Calculations on hexagonal Hf4ZnGaO2 (P-6m2, no. 187) with SevenNet-0 (machine-learned potential) yield a formation energy of -1.2 eV per atom.

With r²SCAN, we obtain for cubic Sr2Si (Fm-3m, no. 225) ((001) plane strained biaxially by +0.8%) a density of 2.999 g/cm³, a mean distance to the nearest neighbour of 3.319 Å, a shortest distance from Sr to its first shell of neighbours of 3.319 Å, a longest distance from Sr to its first shell of neighbours of 3.319 Å and a strain normal to the (001) plane of -0.250 %.